Simulation summary

formula, system, method, remark, more stable of the coverages 2.45 and 4.9 by energy per molecule [molecules/nm²]
α-cristobalite SiO2(101) with 4.9 Q³ silanols per nm², "ordered monolayer of the silanetriol C11H26O3Si (O-H* + R-Si(OH)3 → O-Si(OH)2R* + H2O, R = undecyl)", r2SCAN+rVV10 on rev-vdW-DF2 geometries, this kind of calculation missed its lab check; the silanes aren't cross-linked, 4.90